Calculated properties

Formula; Space group; Case; Functional; Remark; Result
half-monolayer (2×1) phase of O in triply coordinated sites on Mo(110); -; "C atom (in C5MoO5; bonded to O and Mo; one of 3 alike) of reacted Mo(CO)6 (split into C5MoO5 (on Mo and O) and CO (on Mo)), θ = 0.89 nm⁻²"; RPBE ΔSCF on r2SCAN+rVV10 geometries; "not checked against measurements; other products may be lower"; C 1s core-level shift (work function of the adsorbate-free surface added) with respect to C bound to O and Mo in gaseous molybdenum hexacarbonyl -2.36 eV
TiN; Fm-3m; Ag migration by the interstitial mechanism; r²SCAN; -; "Bader charge on Ag in the most stable configuration 0.30 e; local magnetic moment on Ag in the most stable configuration 0.0 Bohr magnetons; ΔV_rel (ground state) 27.4 Å3; shortest Ag–N interatomic distance in the most stable configuration 2.07 Å; shortest Ag–Ti interatomic distance in the most stable configuration 2.29 Å"
amorphous TiO2 with 4.1 OH per nm²; -; MoO2Br2 adsorbed, 1.46 nm² cell, gas at 10 Pa; transition-state theory on rev-vdW-DF2//r2SCAN+rVV10; "not checked against measurements; one patch of a glass that a learned potential made"; log10 of the equilibrium site occupancy (fraction of sites) by the intact molecule at 250 °C, neglecting reactions -5.8
amorphous InGaZnO4 with a low mass density of 4.75 g cm⁻³; -; "Zn atom (neighbours O at 1.88 and 1.98 Å; H at 1.69 Å; nearest metal In at 2.66 Å; 1.69 Å from the defect) at an O vacancy holding one H (charge -1; as H on metal; the missing O was bonded to 2 In and 1 Zn; nearest metals Zn at 1.8 Å, In at 2.3 Å, In at 2.3 Å, Ga at 3.2 Å and Ga at 3.7 Å)"; HSE06 on r2SCAN geometries; "such values missed their lab check; a learned potential made the glass; metals trap two of the electrons, and in HSE06 such forms are almost never as stable as charge +1"; "⁶⁷Zn quadrupole coupling constant (C_Q) 28.9 MHz; asymmetry η_Q of the quadrupole coupling tensor 0.86"
the reaction SiHI2* → SiI2* + H* on Si-terminated NbSi2(10-12); -; -; harmonic transition-state theory on r2SCAN+rVV10//rev-vdW-DF2; "the same calculation in rev-vdW-DF2 missed its lab check on barriers; the surface itself rearranges"; log10 of the reverse rate coefficient in s⁻¹ per surface site at 300 °C, for unit coverages of the reacting species 6.3
Sr-Zr co-doped wurtzite AlN with 25% Sr and 25% Zr on the cation sites; -; stress-free, Al24Sr12Zr12N48 SQS supercell, one configuration, monodomain; r2SCAN+rVV10; not checked against measurements; "stiffness coefficient C11 204 GPa; stiffness coefficient C12 116 GPa; stiffness coefficient C13 96 GPa; stiffness coefficient C33 140 GPa; stiffness coefficient C44 64 GPa"
iridium (100) surface, bare before adsorption, with 27.2 × 10¹⁴ H atoms/cm² adsorbed; -; surface area of 1.18 nm² per cell; r2SCAN+rVV10; this method missed its lab check on level shifts; "WF 4.51 eV; ΔWF vs. unmodified surface -1.22 eV"
a-Al2O3/a-Si3N4 interface with a nearby nitrogen vacancy; -; d = 0.2 Å from interface 2 into a-Si3N4, first shell 2 Al / 2 Si; HSE06; "one site in one model; a metastable level; the defect moves or rebonds away from this site; includes a wider rearrangement of the stack; not converged with the cell's size; this method missed its lab check; includes rebonding"; "vertical trap level E_T − E_V(a-Si3N4) for charge +2 → +3 -0.13 eV; Franck-Condon shift in the final state of the +2 → +3 charge transition 3.15 eV; mass-weighted displacement ΔQ between charge states +3 and +2 16.1 amu^½ Å"